First-principles data

LAK on r2SCAN geometries predicts that an O atom (bonded to 1 In and 3 Zn; 2.57 Å from the defect) at an O vacancy with one H 2.3 Å away (charge -1; as H on metal; the missing O was bonded to 1 In and 3 Zn; the metals nearest to the vacant site are In at 1.5 Å, Zn at 1.7 Å, Zn at 1.9 Å, Zn at 2.4 Å and Zn at 3.4 Å) in a-In-Zn-O (cation ratio In:Zn = 1:1) (remark: such values missed their lab check; a learned potential made the glass; it may ionize in a larger cell; metals trap two of the electrons, and in HSE06 such forms are almost never as stable as charge +1) has a quadrupole coupling C_Q of ¹⁷O of -3.69 MHz.

HSE06 on r2SCAN geometries gives an O atom (bonded to 3 In; 3.63 Å from the defect) at an O vacancy with one H 2.1 Å away (charge -1; as H on metal; the missing O was bonded to 3 In and 1 Zn; the metals nearest to the vacant site are In at 1.6 Å, In at 1.8 Å, Zn at 2.4 Å, In at 2.8 Å and In at 3.5 Å) in amorphous indium gallium zinc oxide with an atomic ratio of In:Ga:Zn = 10:1:1 (remark: such values missed their lab check; a learned potential made the glass; it may ionize in a larger cell; metals trap two of the electrons, and in HSE06 such forms are almost never as stable as charge +1) a quadrupole coupling C_Q of ¹⁷O of -5.09 MHz.

r²SCAN predicts that an O atom (bonded to 4 Zn; 2.85 Å from the defect) at interstitial H (charge -1; as H on metal; nearest metals Zn at 1.9 Å, In at 1.9 Å, Zn at 1.9 Å, Zn at 3.2 Å and Zn at 3.2 Å) in amorphous In-Zn oxide (In:Zn = 1:2) (remark: such values missed their lab check; a learned potential made the glass; usually not the lowest form at this charge; includes a lasting rearrangement of the glass) has a quadrupole coupling C_Q of ¹⁷O of -1.69 MHz and a field-gradient asymmetry η of 0.55.

HSE06 on r2SCAN geometries gives an O atom (bonded to 2 Ga and 1 Zn at 1.84 to 1.94 Å) (the highest in coupling of 3 such) in a-Ga-Zn-O (cation ratio Ga:Zn = 2:1) (pristine, quenched model 5) (remark: such values missed their lab check; a learned potential made the glass) a quadrupole coupling C_Q of ¹⁷O of 5.95 MHz.

HSE06 on r2SCAN geometries gives an O atom (bonded to 2 In and 2 Zn; 3.14 Å from the defect) at an O vacancy holding one H (charge -1; as H on metal; the missing O was bonded to 3 In and 1 Ga; nearest metals Ga at 1.8 Å, In at 2.2 Å, In at 2.4 Å, In at 2.5 Å and Ga at 3.4 Å) in amorphous indium gallium zinc oxide with an atomic ratio of In:Ga:Zn = 2:1:2 (remark: such values missed their lab check; a learned potential made the glass; it may ionize in a larger cell; metals trap two of the electrons, and in HSE06 such forms are almost never as stable as charge +1; the sign means little, as η is near 1) a quadrupole coupling C_Q of ¹⁷O of -2.02 MHz.

r²SCAN predicts that an O atom (bonded to 3 Ga; 3.73 Å from the defect) at interstitial H (charge +1; as a hydroxyl; nearest metals Ga at 2.4 Å, In at 2.6 Å, Ga at 2.7 Å, In at 2.7 Å and Ga at 2.8 Å) in amorphous In-Ga oxide (In:Ga = 2:1) (remark: such values missed their lab check; a learned potential made the glass) has a quadrupole coupling C_Q of ¹⁷O of 5.68 MHz and a field-gradient asymmetry η of 0.11.

HSE06 on r2SCAN geometries predicts that an O atom (bonded to 2 In and 2 Ga; 2.87 Å from the defect) at an O vacancy holding one H (charge -1; as H on metal; the missing O was bonded to 1 In, 1 Ga and 2 Zn; nearest metals Ga at 1.8 Å, Zn at 1.8 Å, In at 2.4 Å, Zn at 2.4 Å and Ga at 2.6 Å) in amorphous indium gallium zinc oxide with an atomic ratio of In:Ga:Zn = 3:2:1 (remark: such values missed their lab check; a learned potential made the glass; it may ionize in a larger cell; metals trap two of the electrons, and in HSE06 such forms are almost never as stable as charge +1) has a quadrupole coupling C_Q of ¹⁷O of -4.03 MHz.

r²SCAN gives an O atom (bonded to 3 In and 1 Ga; 3.11 Å from the defect) at interstitial H (charge +1; as a hydroxyl; nearest metals Ga at 2.5 Å, In at 2.6 Å, Ga at 2.6 Å, In at 2.7 Å and In at 2.9 Å) in a-In-Ga-O (cation ratio In:Ga = 1:2) (remark: such values missed their lab check; a learned potential made the glass) a quadrupole coupling C_Q of ¹⁷O of 1.41 MHz and a field-gradient asymmetry η of 0.64.

r²SCAN gives an O atom (of a hydroxyl; neighbours Zn at 1.96 Å (which has 4 O), Zn at 2.01 Å (4 O), Zn at 2.09 Å (4 O); H at 0.974 Å; 0.97 Å from the defect) at an O vacancy holding two H (charge +2; as one H on metal and a hydroxyl; the missing O was bonded to 2 Ga and 1 Zn; nearest metals Ga at 1.8 Å, Zn at 2.2 Å, Ga at 2.9 Å, Zn at 3.1 Å and Ga at 3.2 Å) in a-Ga-Zn-O (cation ratio Ga:Zn = 1:1) (remark: such values missed their lab check; a learned potential made the glass; the sign means little, as η is near 1) a quadrupole coupling C_Q of ¹⁷O of -5.55 MHz and a field-gradient asymmetry η of 0.96.

r²SCAN gives an O atom (bonded to 3 Ga; 3.48 Å from the defect) at an O vacancy with one H 2.5 Å away (charge -1; as H on metal; the missing O was bonded to 3 In; the metals nearest to the vacant site are In at 1.6 Å, In at 1.9 Å, In at 2.2 Å, Ga at 3.2 Å and In at 3.5 Å) in a-In-Ga-O (cation ratio In:Ga = 1:1) (remark: such values missed their lab check; a learned potential made the glass; metals trap two of the electrons, and in HSE06 such forms are almost never as stable as charge +1) a quadrupole coupling C_Q of ¹⁷O of 6.30 MHz and a field-gradient asymmetry η of 0.17.

r²SCAN predicts that an O atom (bonded to 2 In and 2 Zn; 3.59 Å from the defect) at an O vacancy (charge 0; the missing O was bonded to 2 In and 1 Zn; nearest metals In at 1.2 Å, In at 2.1 Å, Zn at 2.2 Å, Zn at 3.1 Å and In at 3.4 Å) in a-In-Zn-O (cation ratio In:Zn = 5:1) (remark: such values missed their lab check; a learned potential made the glass) has a quadrupole coupling C_Q of ¹⁷O of 2.53 MHz and a field-gradient asymmetry η of 0.15.

HSE06 on r2SCAN geometries gives an O atom (bonded to 3 In at 2.06 to 2.13 Å) in amorphous indium gallium zinc oxide with an atomic ratio of In:Ga:Zn = 3:1:1 (pristine, quenched model 5) (remark: such values missed their lab check; a learned potential made the glass) a quadrupole coupling C_Q of ¹⁷O of 2.94 MHz.

r²SCAN gives an O atom (bonded to 3 In; 1.73 Å from the defect) at interstitial H (charge +1; as a hydroxyl; nearest metals In at 2.6 Å, In at 2.7 Å, In at 3.0 Å, In at 3.1 Å and In at 3.1 Å) in a-In-Zn-O (cation ratio In:Zn = 2:1) (remark: such values missed their lab check; a learned potential made the glass; includes a lasting rearrangement of the glass) a quadrupole coupling C_Q of ¹⁷O of -2.36 MHz and a field-gradient asymmetry η of 0.85.

r²SCAN predicts that an O atom (bonded to 2 In and 2 Zn; 3.49 Å from the defect) at interstitial H (charge -1; as a hydroxyl; nearest metals Zn at 2.4 Å, Ga at 2.4 Å, In at 2.6 Å, In at 2.8 Å and Zn at 3.0 Å) in amorphous In-Ga-Zn oxide (In:Ga:Zn = 2:1:3) (remark: such values missed their lab check; a learned potential made the glass; metals trap two of the electrons, and in HSE06 such forms are almost never as stable as charge +1) has a quadrupole coupling C_Q of ¹⁷O of 1.98 MHz and a field-gradient asymmetry η of 0.72.

r²SCAN gives an O atom (bonded to 1 In, 1 Ga and 1 Zn; 3.46 Å from the defect) at interstitial H (charge -1; as a hydroxyl; nearest metals Zn at 2.3 Å, Zn at 2.3 Å, Zn at 2.6 Å, Zn at 2.7 Å and In at 2.8 Å) in amorphous indium gallium zinc oxide with an atomic ratio of In:Ga:Zn = 1:3:6 (remark: such values missed their lab check; a learned potential made the glass; metals trap two of the electrons, and in HSE06 such forms are almost never as stable as charge +1) a quadrupole coupling C_Q of ¹⁷O of 4.65 MHz and a field-gradient asymmetry η of 0.30.

LAK on r2SCAN geometries gives an O atom (bonded to 2 Ga and 1 Zn; 2.86 Å from the defect) at an O vacancy (charge 0; the missing O was bonded to 3 Ga; nearest metals Ga at 1.5 Å, Ga at 1.6 Å, Ga at 2.1 Å, Ga at 3.6 Å and Ga at 3.7 Å) in a-Ga-Zn-O (cation ratio Ga:Zn = 5:1) (remark: such values missed their lab check; a learned potential made the glass) a quadrupole coupling C_Q of ¹⁷O of 4.46 MHz.